DFT results

Al3Ta(110)-Al surface carrying an atomic Ta adlayer, in-plane cell area 1.4 nm²
functional: rev-vdW-DF2
remark: not checked against measurements; lies above a mixture of thinner and denser layers in rev-vdW-DF2
mean formation energy per adsorbate (15.8 per nm², against Ta(s)): 0.73 eV

SiH3* on Ru(0001), in-plane cell area 1.02 nm²
functional: r²SCAN+rVV10//rev-vdW-DF2
remark: a forced packing, past saturation
mean formation energy per adsorbate (7.9 per nm², against SiH4(g) and H2(g)): -1.91 eV

an adlayer of CH2CHCH2 on Si-terminated IrSi(011) (axes b < a < c), 1.57 nm² cell
functional: RPBE//rev-vdW-DF2
remark: not checked against measurements
mean formation energy per adsorbate (0.6 per nm², against CH4(g) and H2(g)): 2.93 eV
mean formation energy per adsorbate (7.6 per nm², against CH4(g) and H2(g)): 4.30 eV

Al/Ir(211) adlayer system with atomic Al, in-plane cell area 1.09 nm²
functional: rev-vdW-DF2
remark: not checked against measurements; lies above a mixture of thinner and denser layers in rev-vdW-DF2
mean formation energy per adsorbate (9.1 per nm², against Al(s)): -1.77 eV
mean formation energy per adsorbate (11.9 per nm², against Al(s)): -1.56 eV
mean formation energy per adsorbate (12.8 per nm², against Al(s)): -1.44 eV

CH3O* on Rh(111), in-plane cell area 1.01 nm²
functional: rev-vdW-DF2
mean formation energy per adsorbate (7.9 per nm², against CH4(g), H2O(g) and H2(g)): 1.06 eV
mean formation energy per adsorbate (8.9 per nm², against CH4(g), H2O(g) and H2(g)): 1.20 eV
mean formation energy per adsorbate (9.9 per nm², against CH4(g), H2O(g) and H2(g)): 1.39 eV

CN-covered Al/Ni-terminated NiAl(110), in-plane cell area 0.94 nm²
functional: rev-vdW-DF2
remark: not checked against measurements; may be far too high, as forms that rebuild the surface were set aside
mean formation energy per adsorbate (12.8 per nm², against CH4(g), NH3(g) and H2(g)): 3.27 eV

NH2 adsorbate layer on the Si termination of TiSi(210) (axis convention b < c < a), in-plane cell area 0.97 nm²
functional: rev-vdW-DF2
remark: not checked against measurements; the surface itself rearranges; at best metastable in rev-vdW-DF2
mean formation energy per adsorbate (14.4 per nm², against NH3(g) and H2(g)): -0.11 eV

an adlayer of Cp on Al/Co-terminated CoAl(110), 1.6 nm² cell
functional: rev-vdW-DF2
remark: not checked against measurements
mean formation energy per adsorbate (0.6 per nm², against CH4(g) and H2(g)): 4.59 eV
mean formation energy per adsorbate (1.3 per nm², against CH4(g) and H2(g)): 4.59 eV
mean formation energy per adsorbate (1.9 per nm², against CH4(g) and H2(g)): 4.63 eV
mean formation energy per adsorbate (2.5 per nm², against CH4(g) and H2(g)): 4.64 eV
mean formation energy per adsorbate (3.1 per nm², against CH4(g) and H2(g)): 4.85 eV
mean formation energy per adsorbate (4.4 per nm², against CH4(g) and H2(g)): 5.06 eV

an adlayer of NH2 on N-terminated ε-TaN(10-11), 1.12 nm² cell
functional: rev-vdW-DF2
remark: not checked against measurements; lies above a mixture of thinner and denser layers in rev-vdW-DF2
mean formation energy per adsorbate (5.4 per nm², against NH3(g) and H2(g)): -1.59 eV

an adlayer of atomic O on Co/Si-terminated CoSi2(110), 1.21 nm² cell
functional: r²SCAN+rVV10//rev-vdW-DF2
remark: not checked against measurements; the surface itself rearranges; at best metastable in rev-vdW-DF2; the program warned about an electronic state; may be far too high, as forms that rebuild the surface were set aside
mean formation energy per adsorbate (19.8 per nm², against O2(g)): -3.43 eV

Al(CH3)-covered Al/Ir-terminated IrAl(110), in-plane cell area 1.02 nm²
functional: optB88-vdW//rev-vdW-DF2
remark: not checked against measurements; at best metastable in rev-vdW-DF2; a forced packing, past saturation
mean formation energy per adsorbate (11.7 per nm², against Al(s), CH4(g) and H2(g)): 0.15 eV

an adlayer of WCp on Si-terminated tetragonal WSi2(112), 1.66 nm² cell
functional: RPBE//rev-vdW-DF2
remark: not checked against measurements
mean formation energy per adsorbate (4.2 per nm², against W(s), CH4(g) and H2(g)): 6.52 eV

SiF overlayer on the Si-terminated (011) face of PtSi (b < a < c axis setting), in-plane cell area 1.58 nm²
functional: RPBE//rev-vdW-DF2
remark: not checked against measurements
mean formation energy per adsorbate (0.6 per nm², against HF(g), SiH4(g) and H2(g)): -1.00 eV
mean formation energy per adsorbate (2.5 per nm², against HF(g), SiH4(g) and H2(g)): -1.13 eV
mean formation energy per adsorbate (7.6 per nm², against HF(g), SiH4(g) and H2(g)): -1.05 eV
mean formation energy per adsorbate (10.1 per nm², against HF(g), SiH4(g) and H2(g)): -0.93 eV
mean formation energy per adsorbate (11.4 per nm², against HF(g), SiH4(g) and H2(g)): -0.73 eV
mean formation energy per adsorbate (12.0 per nm², against HF(g), SiH4(g) and H2(g)): -0.65 eV

adlayer of MoCp on Si-terminated hexagonal MoSi2(10-11), in-plane cell area 1.78 nm²
functional: rev-vdW-DF2
remark: not checked against measurements; at best metastable in rev-vdW-DF2; lies above a mixture of thinner and denser layers in rev-vdW-DF2
mean formation energy per adsorbate (2.2 per nm², against Mo(s), CH4(g) and H2(g)): 4.43 eV

CN adlayer on Al-terminated RuAl(100), in-plane cell area 1.07 nm²
functional: RPBE//rev-vdW-DF2
remark: not checked against measurements; the surface itself rearranges; at best metastable in rev-vdW-DF2; may be far too high, as forms that rebuild the surface were set aside
mean formation energy per adsorbate (11.2 per nm², against CH4(g), NH3(g) and H2(g)): 3.24 eV

acac adlayer on mixed Al/Rh-terminated RhAl(110), 1.77 nm² cell, acac: acetylacetonate
functional: optB88-vdW//rev-vdW-DF2
remark: not checked against measurements; the surface itself rearranges; at best metastable in rev-vdW-DF2
mean formation energy per adsorbate (5.1 per nm², against CH4(g), H2O(g) and H2(g)): 4.58 eV

adlayer of fluorine atoms on the Si/Ti-terminated (131) facet of TiSi2 in the C54 structure (unit cell with a < b < c), in-plane cell area 1.11 nm²
functional: r²SCAN+rVV10//rev-vdW-DF2
remark: not checked against measurements; the surface itself rearranges; at best metastable in rev-vdW-DF2; may be far too high, as forms that rebuild the surface were set aside
mean formation energy per adsorbate (18.1 per nm², against F2(g)): -3.82 eV

Cp adlayer on Al-terminated Al3Ti(110), in-plane cell area 1.87 nm²
functional: r²SCAN+rVV10//rev-vdW-DF2
remark: not checked against measurements; lies above a mixture of thinner and denser layers in rev-vdW-DF2
mean formation energy per adsorbate (4.8 per nm², against CH4(g) and H2(g)): 6.54 eV

an adlayer of atomic F on Si-terminated ZrSi2(021) (axes c < a < b), 0.92 nm² cell
functional: optB88-vdW//rev-vdW-DF2
remark: not checked against measurements; lies above a mixture of thinner and denser layers in rev-vdW-DF2
mean formation energy per adsorbate (4.4 per nm², against F2(g)): -4.11 eV

CH3O adlayer on Si-terminated NiSi2(111), in-plane cell area 1.15 nm²
functional: r²SCAN+rVV10//rev-vdW-DF2
remark: not checked against measurements; the surface itself rearranges; may be far too high, as forms that rebuild the surface were set aside
mean formation energy per adsorbate (11.3 per nm², against CH4(g), H2O(g) and H2(g)): 0.54 eV

Cp-covered Ni/Si-terminated NiSi(111), in-plane cell area 1.16 nm²
functional: optB88-vdW//rev-vdW-DF2
remark: not checked against measurements; the surface itself rearranges
mean formation energy per adsorbate (3.5 per nm², against CH4(g) and H2(g)): 4.90 eV
mean formation energy per adsorbate (4.3 per nm², against CH4(g) and H2(g)): 5.22 eV

an adlayer of acac on Sc/Si-terminated ScSi(010) (axes c < a < b), 1.6 nm² cell, acac: acetylacetonate
functional: rev-vdW-DF2
remark: not checked against measurements
mean formation energy per adsorbate (0.6 per nm², against CH4(g), H2O(g) and H2(g)): 2.17 eV
mean formation energy per adsorbate (2.5 per nm², against CH4(g), H2O(g) and H2(g)): 2.08 eV
mean formation energy per adsorbate (3.1 per nm², against CH4(g), H2O(g) and H2(g)): 2.24 eV

CH* on Mo(111), in-plane cell area 1.2 nm²
functional: r²SCAN+rVV10//rev-vdW-DF2
remark: the surface itself rearranges; at best metastable in rev-vdW-DF2
mean formation energy per adsorbate (10.0 per nm², against CH4(g) and H2(g)): 0.90 eV
mean formation energy per adsorbate (10.8 per nm², against CH4(g) and H2(g)): 1.01 eV
mean formation energy per adsorbate (11.6 per nm², against CH4(g) and H2(g)): 1.09 eV

an adlayer of atomic Br on Si-terminated TaSi2(10-12), 1.53 nm² cell
functional: r²SCAN+rVV10//rev-vdW-DF2
remark: not checked against measurements; the surface itself rearranges
mean formation energy per adsorbate (7.9 per nm², against Br2(g)): -1.85 eV
mean formation energy per adsorbate (9.2 per nm², against Br2(g)): -1.68 eV